| Compound | Space group | Case | Functional | Remark | Calculated band gap [eV] |
|---|---|---|---|---|---|
| PdAu3In2 intermetallic | C2/m | - | DFT (LDA) | - | 0.00 |
| Nb4SiBi2 | - | (100)-oriented slab, about 10 Å thick (on the ordered crystal's own axes), with V for the outermost Nb | DFT-HSE06 | - | 0.00 |
| Sc2Mn2CSi2 | I4/mmm | (100) face, 3.8 Å film | DFT-PBEsol | - | 0.00 |
| MgCu5 intermetallic | R32 | - | r²SCAN+rVV10 | - | 0.00 |
| Cs2TeCl4I2 | I4/mmm | (101) face, 18.8 Å film | r²SCAN+D3(BJ)-ATM | - | 2.05 |
| aluminum bismuth selenide (AlBiSe) | P2_1/m | nanosheet, 2 layers | HSE06+D3 | - | 1.35 |
| aluminum bismuth sulfide (AlBiS2) | P-1 | - | DFT-PBEsol | - | 0.00 |
| titanium iridium nickel silicide (Ti3Ir2NiSi3) | P-62m | - | DFT-HSE06 | - | 0.00 |
| sodium titanium nickel sulfide (Na2TiNi2S4) | C2/m | - | DFT-PBEsol | - | 0.00 |
| Ag4CdHgSi2Se2Te6 | Cm | - | DFT-PBEsol | doubtful: it relaxed to a cell whose proportions differ from the given one's by over 8% | 0.10 |
| yttrium copper phosphide (YCuP) | P-6m2 | (11-20) face, 7.8 Å film | DFT-PBEsol | - | 0.00 |
| barium copper hafnium selenide (BaCu2HfSe4) | I222 | (001) face, 4.2 Å film | DFT-HSE06 | - | 3.18 |
| niobium nitride (Nb3N2) | R-3c | (10-11) face, 6.5 Å film | DFT-HSE06 | - | 0.00 |
| strontium lead sulfide (Sr4PbS5) | I4/mmm | - | HISS | - | 2.17 |
| Sc4InGeC2 | P-6m2 | (11-20) face, 4.9 Å film | HSE12+SOC | - | 0.00 |
| Cd4ZnSe2S3 | P1 | - | DFT-PBEsol | - | 0.88 |